First-principles data

| formula | system | method | remark | result |
|---|---|---|---|---|
| pristine Ag(111) | ordered monolayer of the carboxylic acid C7HF5O2 (R-COOH → RCOO* + ½ H2, R = pentafluorophenyl), 3.97 molecules per nm², 2 per cell | BEEF-vdW on rev-vdW-DF2 geometries | this kind of calculation missed its lab check; such changes were mostly too negative | work-function modification Δϕ due to the coating 1.29 eV |
| uncoated AlN(10-10) substrate | ordered monolayer of the thiol C11H22S (R-SH → RS* + H*, R = undec-10-enyl, H* on a surface anion), 4.32 molecules per nm², 2 per cell | BEEF-vdW on rev-vdW-DF2 geometries | this kind of calculation missed its lab check; such changes were mostly too negative | surface-dipole contribution to the work function change on coating (vacuum-level step, no band bending) 0.00 eV |